tetragonal Bi2O3 in P-421c by r²SCAN with the gap of HSE06, with independent particles => n_max at 633 nm 2.47
orthorhombic MoBi2O6 in Pca21, gap: own, wavelength: 633, height: 127 by r²SCAN, with independent particles => n_max at 633 nm 2.71
beta-MoZnO4 by r²SCAN with the gap of HSE06, with independent particles => n_max at 633 nm 2.54